First-principles data

gaseous HN(CH3)2, 10 Pa in 100 Pa of N2 by unimolecular rate theory on CCSD(T)//PBE0-D3(BJ) (remark: the same calculation in ωB97M-V missed its lab check on main-group rates) -> decadic logarithm of the maximum total rate coefficient for single-step unimolecular decomposition in s⁻¹ at 100 °C -28.2, decadic logarithm of the maximum total rate coefficient for single-step unimolecular decomposition in s⁻¹ at 200 °C -18.4, decadic logarithm of the maximum total rate coefficient for single-step unimolecular decomposition in s⁻¹ at 300 °C -12.1, decadic logarithm of the maximum total rate coefficient for single-step unimolecular decomposition in s⁻¹ at 400 °C -7.8, lower bound on the temperature at which the total one-step unimolecular decomposition rate reaches 0.01 s⁻¹ 625 °C
gaseous TiCpCl3, 10 Pa partial pressure, N2 buffer gas at 100 Pa by unimolecular rate theory on ωB97M-V//PBE0-D3(BJ) (remark: this method missed its lab check on main-group rates; unsure, as CCSD(T) disagrees) -> decadic logarithm of the maximum total rate coefficient for single-step unimolecular decomposition in s⁻¹ at 100 °C -20.8, decadic logarithm of the maximum total rate coefficient for single-step unimolecular decomposition in s⁻¹ at 200 °C -12.3, decadic logarithm of the maximum total rate coefficient for single-step unimolecular decomposition in s⁻¹ at 300 °C -6.8, decadic logarithm of the maximum total rate coefficient for single-step unimolecular decomposition in s⁻¹ at 400 °C -3.0, lower bound on the temperature at which the total one-step unimolecular decomposition rate reaches 0.01 s⁻¹ 430 °C
gaseous MoF4, 10 Pa in 100 Pa of N2 by unimolecular rate theory on ωB97M(2)//PBE0-D3(BJ) (remark: the same calculation in ωB97M-V missed its lab check on main-group rates) -> decadic logarithm of the maximum total rate coefficient for single-step unimolecular decomposition in s⁻¹ at 100 °C -44.5, decadic logarithm of the maximum total rate coefficient for single-step unimolecular decomposition in s⁻¹ at 200 °C -31.7, decadic logarithm of the maximum total rate coefficient for single-step unimolecular decomposition in s⁻¹ at 300 °C -23.4, decadic logarithm of the maximum total rate coefficient for single-step unimolecular decomposition in s⁻¹ at 400 °C -17.8
gaseous RuOF3, 10 Pa partial pressure, N2 buffer gas at 100 Pa by unimolecular rate theory on ωB97M(2)//PBE0-D3(BJ) (remark: the same calculation in ωB97M-V missed its lab check on main-group rates; a ground state's spin is unsure) -> decadic logarithm of the maximum total rate coefficient for single-step unimolecular decomposition in s⁻¹ at 100 °C -24.0, decadic logarithm of the maximum total rate coefficient for single-step unimolecular decomposition in s⁻¹ at 200 °C -16.0, decadic logarithm of the maximum total rate coefficient for single-step unimolecular decomposition in s⁻¹ at 300 °C -10.9, decadic logarithm of the maximum total rate coefficient for single-step unimolecular decomposition in s⁻¹ at 400 °C -7.4, lower bound on the temperature at which the total one-step unimolecular decomposition rate reaches 0.01 s⁻¹ 660 °C
gaseous NbCl3, 10 Pa partial pressure, N2 buffer gas at 100 Pa by unimolecular rate theory on ωB97M(2)//PBE0-D3(BJ) (remark: the same calculation in ωB97M-V missed its lab check on main-group rates) -> decadic logarithm of the maximum total rate coefficient for single-step unimolecular decomposition in s⁻¹ at 100 °C -43.3, decadic logarithm of the maximum total rate coefficient for single-step unimolecular decomposition in s⁻¹ at 200 °C -31.4, decadic logarithm of the maximum total rate coefficient for single-step unimolecular decomposition in s⁻¹ at 300 °C -23.8, decadic logarithm of the maximum total rate coefficient for single-step unimolecular decomposition in s⁻¹ at 400 °C -18.5
gaseous MoO2F, 10 Pa partial pressure, N2 buffer gas at 100 Pa by unimolecular rate theory on r2SCAN-D4//PBE0-D3(BJ) (remark: the same calculation in ωB97M-V missed its lab check on main-group rates) -> decadic logarithm of the maximum total rate coefficient for single-step unimolecular decomposition in s⁻¹ at 100 °C -66.2, decadic logarithm of the maximum total rate coefficient for single-step unimolecular decomposition in s⁻¹ at 200 °C -49.5, decadic logarithm of the maximum total rate coefficient for single-step unimolecular decomposition in s⁻¹ at 300 °C -38.6, decadic logarithm of the maximum total rate coefficient for single-step unimolecular decomposition in s⁻¹ at 400 °C -31.0
gaseous Co(CH2CHCH2)(CO)3, 10 Pa in 100 Pa of N2 by unimolecular rate theory on ωB97M(2)//PBE0-D3(BJ) (remark: the same calculation in ωB97M-V missed its lab check on main-group rates) -> decadic logarithm of the maximum total rate coefficient for single-step unimolecular decomposition in s⁻¹ at 100 °C -3.8, decadic logarithm of the maximum total rate coefficient for single-step unimolecular decomposition in s⁻¹ at 200 °C 0.8, decadic logarithm of the maximum total rate coefficient for single-step unimolecular decomposition in s⁻¹ at 300 °C 3.6, decadic logarithm of the maximum total rate coefficient for single-step unimolecular decomposition in s⁻¹ at 400 °C 5.1, lower bound on the temperature at which the total one-step unimolecular decomposition rate reaches 0.01 s⁻¹ 135 °C
gaseous Ru(cod)(CO)3, 10 Pa in 100 Pa of N2, cod: 1,5-cyclooctadiene by unimolecular rate theory on ωB97M-V//PBE0-D3(BJ) (remark: this method missed its lab check on main-group rates; faster routes may be missing) -> decadic logarithm of the maximum total rate coefficient for single-step unimolecular decomposition in s⁻¹ at 100 °C -0.7, decadic logarithm of the maximum total rate coefficient for single-step unimolecular decomposition in s⁻¹ at 200 °C 3.3, decadic logarithm of the maximum total rate coefficient for single-step unimolecular decomposition in s⁻¹ at 300 °C 5.7, decadic logarithm of the maximum total rate coefficient for single-step unimolecular decomposition in s⁻¹ at 400 °C 6.6, lower bound on the temperature at which the total one-step unimolecular decomposition rate reaches 0.01 s⁻¹ 75 °C
gaseous CH3CHNC(CH3)NC(CH2)CH3, 10 Pa in 100 Pa of N2 by unimolecular rate theory on r2SCAN-D4//PBE0-D3(BJ) (remark: the same calculation in ωB97M-V missed its lab check on main-group rates; faster routes may be missing) -> decadic logarithm of the maximum total rate coefficient for single-step unimolecular decomposition in s⁻¹ at 100 °C -20.6, decadic logarithm of the maximum total rate coefficient for single-step unimolecular decomposition in s⁻¹ at 200 °C -12.1, decadic logarithm of the maximum total rate coefficient for single-step unimolecular decomposition in s⁻¹ at 300 °C -6.6, decadic logarithm of the maximum total rate coefficient for single-step unimolecular decomposition in s⁻¹ at 400 °C -2.7, lower bound on the temperature at which the total one-step unimolecular decomposition rate reaches 0.01 s⁻¹ 425 °C
gaseous AlI3, 10 Pa partial pressure, N2 buffer gas at 100 Pa by unimolecular rate theory on r2SCAN-D4//PBE0-D3(BJ) (remark: the same calculation in ωB97M-V missed its lab check on main-group rates; faster routes may be missing) -> decadic logarithm of the maximum total rate coefficient for single-step unimolecular decomposition in s⁻¹ at 100 °C -29.5, decadic logarithm of the maximum total rate coefficient for single-step unimolecular decomposition in s⁻¹ at 200 °C -20.4, decadic logarithm of the maximum total rate coefficient for single-step unimolecular decomposition in s⁻¹ at 300 °C -14.8, decadic logarithm of the maximum total rate coefficient for single-step unimolecular decomposition in s⁻¹ at 400 °C -10.9
gaseous Co(acac)2, 10 Pa in 100 Pa of N2, acac: acetylacetonate by unimolecular rate theory on r2SCAN-D4//PBE0-D3(BJ) (remark: the same calculation in ωB97M-V missed its lab check on main-group rates) -> decadic logarithm of the maximum total rate coefficient for single-step unimolecular decomposition in s⁻¹ at 100 °C -20.5, decadic logarithm of the maximum total rate coefficient for single-step unimolecular decomposition in s⁻¹ at 200 °C -11.6, decadic logarithm of the maximum total rate coefficient for single-step unimolecular decomposition in s⁻¹ at 300 °C -6.2, decadic logarithm of the maximum total rate coefficient for single-step unimolecular decomposition in s⁻¹ at 400 °C -3.0, lower bound on the temperature at which the total one-step unimolecular decomposition rate reaches 0.01 s⁻¹ 435 °C
gaseous WO3, 10 Pa partial pressure, N2 buffer gas at 100 Pa by unimolecular rate theory on ωB97M-V//PBE0-D3(BJ) (remark: this method missed its lab check on main-group rates; the fastest channel needs a change of spin, so may be far slower; spin-contaminated) -> decadic logarithm of the maximum total rate coefficient for single-step unimolecular decomposition in s⁻¹ at 100 °C -66.1, decadic logarithm of the maximum total rate coefficient for single-step unimolecular decomposition in s⁻¹ at 200 °C -49.4, decadic logarithm of the maximum total rate coefficient for single-step unimolecular decomposition in s⁻¹ at 300 °C -38.5, decadic logarithm of the maximum total rate coefficient for single-step unimolecular decomposition in s⁻¹ at 400 °C -31.0
gaseous CH3N(CH3)CHCHN(CH3)CH3, 10 Pa partial pressure, N2 buffer gas at 100 Pa by unimolecular rate theory on r2SCAN-D4//PBE0-D3(BJ) (remark: the same calculation in ωB97M-V missed its lab check on main-group rates; faster routes may be missing) -> decadic logarithm of the maximum total rate coefficient for single-step unimolecular decomposition in s⁻¹ at 100 °C -8.9, decadic logarithm of the maximum total rate coefficient for single-step unimolecular decomposition in s⁻¹ at 200 °C -2.8, decadic logarithm of the maximum total rate coefficient for single-step unimolecular decomposition in s⁻¹ at 300 °C 1.1, decadic logarithm of the maximum total rate coefficient for single-step unimolecular decomposition in s⁻¹ at 400 °C 3.8, lower bound on the temperature at which the total one-step unimolecular decomposition rate reaches 0.01 s⁻¹ 220 °C
gaseous HCl, 10 Pa partial pressure, N2 buffer gas at 100 Pa by unimolecular rate theory on CCSD(T)//PBE0-D3(BJ) (remark: the same calculation in ωB97M-V missed its lab check on main-group rates) -> decadic logarithm of the maximum total rate coefficient for single-step unimolecular decomposition in s⁻¹ at 100 °C -52.2, decadic logarithm of the maximum total rate coefficient for single-step unimolecular decomposition in s⁻¹ at 200 °C -39.7, decadic logarithm of the maximum total rate coefficient for single-step unimolecular decomposition in s⁻¹ at 300 °C -31.6, decadic logarithm of the maximum total rate coefficient for single-step unimolecular decomposition in s⁻¹ at 400 °C -25.9
gaseous AlF3, 10 Pa partial pressure, N2 buffer gas at 100 Pa by unimolecular rate theory on ωB97M-V//PBE0-D3(BJ) (remark: this method missed its lab check on main-group rates) -> decadic logarithm of the maximum total rate coefficient for single-step unimolecular decomposition in s⁻¹ at 100 °C -75.3, decadic logarithm of the maximum total rate coefficient for single-step unimolecular decomposition in s⁻¹ at 200 °C -56.6, decadic logarithm of the maximum total rate coefficient for single-step unimolecular decomposition in s⁻¹ at 300 °C -44.4, decadic logarithm of the maximum total rate coefficient for single-step unimolecular decomposition in s⁻¹ at 400 °C -35.9
gaseous HCN, 10 Pa partial pressure, N2 buffer gas at 100 Pa by unimolecular rate theory on r2SCAN-D4//PBE0-D3(BJ) (remark: the same calculation in ωB97M-V missed its lab check on main-group rates) -> decadic logarithm of the maximum total rate coefficient for single-step unimolecular decomposition in s⁻¹ at 100 °C -62.0, decadic logarithm of the maximum total rate coefficient for single-step unimolecular decomposition in s⁻¹ at 200 °C -46.8, decadic logarithm of the maximum total rate coefficient for single-step unimolecular decomposition in s⁻¹ at 300 °C -36.9, decadic logarithm of the maximum total rate coefficient for single-step unimolecular decomposition in s⁻¹ at 400 °C -29.9
gaseous SiH3N(C(CH3)(NCH3))(CH3), 10 Pa partial pressure, N2 buffer gas at 100 Pa by unimolecular rate theory on ωB97M-V//PBE0-D3(BJ) (remark: this method missed its lab check on main-group rates; faster routes may be missing) -> decadic logarithm of the maximum total rate coefficient for single-step unimolecular decomposition in s⁻¹ at 100 °C -19.4, decadic logarithm of the maximum total rate coefficient for single-step unimolecular decomposition in s⁻¹ at 200 °C -11.4, decadic logarithm of the maximum total rate coefficient for single-step unimolecular decomposition in s⁻¹ at 300 °C -6.2, decadic logarithm of the maximum total rate coefficient for single-step unimolecular decomposition in s⁻¹ at 400 °C -2.6, lower bound on the temperature at which the total one-step unimolecular decomposition rate reaches 0.01 s⁻¹ 420 °C
gaseous CH3NH2, 10 Pa partial pressure, N2 buffer gas at 100 Pa by unimolecular rate theory on ωB97M(2)//PBE0-D3(BJ) (remark: the same calculation in ωB97M-V missed its lab check on main-group rates) -> decadic logarithm of the maximum total rate coefficient for single-step unimolecular decomposition in s⁻¹ at 100 °C -33.7, decadic logarithm of the maximum total rate coefficient for single-step unimolecular decomposition in s⁻¹ at 200 °C -23.5, decadic logarithm of the maximum total rate coefficient for single-step unimolecular decomposition in s⁻¹ at 300 °C -16.8, decadic logarithm of the maximum total rate coefficient for single-step unimolecular decomposition in s⁻¹ at 400 °C -12.2
gaseous RuF4, 10 Pa partial pressure, N2 buffer gas at 100 Pa by unimolecular rate theory on CCSD(T)//PBE0-D3(BJ) (remark: the same calculation in ωB97M-V missed its lab check on main-group rates) -> decadic logarithm of the maximum total rate coefficient for single-step unimolecular decomposition in s⁻¹ at 100 °C -30.7, decadic logarithm of the maximum total rate coefficient for single-step unimolecular decomposition in s⁻¹ at 200 °C -21.2, decadic logarithm of the maximum total rate coefficient for single-step unimolecular decomposition in s⁻¹ at 300 °C -15.1, decadic logarithm of the maximum total rate coefficient for single-step unimolecular decomposition in s⁻¹ at 400 °C -10.9
gaseous SiI2(CH3)2, 10 Pa partial pressure, N2 buffer gas at 100 Pa by unimolecular rate theory on r2SCAN-D4//PBE0-D3(BJ) (remark: the same calculation in ωB97M-V missed its lab check on main-group rates; faster routes may be missing) -> decadic logarithm of the maximum total rate coefficient for single-step unimolecular decomposition in s⁻¹ at 100 °C -25.1, decadic logarithm of the maximum total rate coefficient for single-step unimolecular decomposition in s⁻¹ at 200 °C -16.2, decadic logarithm of the maximum total rate coefficient for single-step unimolecular decomposition in s⁻¹ at 300 °C -10.3, decadic logarithm of the maximum total rate coefficient for single-step unimolecular decomposition in s⁻¹ at 400 °C -6.2, lower bound on the temperature at which the total one-step unimolecular decomposition rate reaches 0.01 s⁻¹ 545 °C
gaseous Rh(acac)(cod), 10 Pa in 100 Pa of N2, acac: acetylacetonate, cod: 1,5-cyclooctadiene by unimolecular rate theory on r2SCAN-D4//PBE0-D3(BJ) (remark: the same calculation in ωB97M-V missed its lab check on main-group rates; faster routes may be missing) -> decadic logarithm of the maximum total rate coefficient for single-step unimolecular decomposition in s⁻¹ at 100 °C -21.0, decadic logarithm of the maximum total rate coefficient for single-step unimolecular decomposition in s⁻¹ at 200 °C -12.0, decadic logarithm of the maximum total rate coefficient for single-step unimolecular decomposition in s⁻¹ at 300 °C -6.1, decadic logarithm of the maximum total rate coefficient for single-step unimolecular decomposition in s⁻¹ at 400 °C -1.9, lower bound on the temperature at which the total one-step unimolecular decomposition rate reaches 0.01 s⁻¹ 400 °C
gaseous RhF4, 10 Pa in 100 Pa of N2 by unimolecular rate theory on CCSD(T)//PBE0-D3(BJ) (remark: the same calculation in ωB97M-V missed its lab check on main-group rates; a large T1 diagnostic; the program warned about an electronic state) -> decadic logarithm of the maximum total rate coefficient for single-step unimolecular decomposition in s⁻¹ at 100 °C -27.2, decadic logarithm of the maximum total rate coefficient for single-step unimolecular decomposition in s⁻¹ at 200 °C -18.5, decadic logarithm of the maximum total rate coefficient for single-step unimolecular decomposition in s⁻¹ at 300 °C -12.9, decadic logarithm of the maximum total rate coefficient for single-step unimolecular decomposition in s⁻¹ at 400 °C -9.1, lower bound on the temperature at which the total one-step unimolecular decomposition rate reaches 0.01 s⁻¹ 745 °C
gaseous MoF6, 10 Pa in 100 Pa of N2 by unimolecular rate theory on PBE0-D3(BJ) (remark: the same calculation in ωB97M-V missed its lab check on main-group rates) -> decadic logarithm of the maximum total rate coefficient for single-step unimolecular decomposition in s⁻¹ at 100 °C -30.3, decadic logarithm of the maximum total rate coefficient for single-step unimolecular decomposition in s⁻¹ at 200 °C -20.0, decadic logarithm of the maximum total rate coefficient for single-step unimolecular decomposition in s⁻¹ at 300 °C -13.2, decadic logarithm of the maximum total rate coefficient for single-step unimolecular decomposition in s⁻¹ at 400 °C -8.6, lower bound on the temperature at which the total one-step unimolecular decomposition rate reaches 0.01 s⁻¹ 650 °C
gaseous Al(CH3)BrCl, 10 Pa partial pressure, N2 buffer gas at 100 Pa by unimolecular rate theory on ωB97M(2)//PBE0-D3(BJ) (remark: the same calculation in ωB97M-V missed its lab check on main-group rates) -> decadic logarithm of the maximum total rate coefficient for single-step unimolecular decomposition in s⁻¹ at 100 °C -31.2, decadic logarithm of the maximum total rate coefficient for single-step unimolecular decomposition in s⁻¹ at 200 °C -20.9, decadic logarithm of the maximum total rate coefficient for single-step unimolecular decomposition in s⁻¹ at 300 °C -14.4, decadic logarithm of the maximum total rate coefficient for single-step unimolecular decomposition in s⁻¹ at 400 °C -9.9, lower bound on the temperature at which the total one-step unimolecular decomposition rate reaches 0.01 s⁻¹ 735 °C